DFT results

scalar-relativistic PBE0 predicts that a pair of neutral Ar and Cs atoms in vacuum (lowest-lying state found, measured from the free-atom dissociation limit) (remark: not checked against measurements) has an interaction energy (3.25 Å apart) of 0.145 eV, an interaction energy (3.5 Å apart) of 0.073 eV and an interaction energy (3.75 Å apart) of 0.040 eV.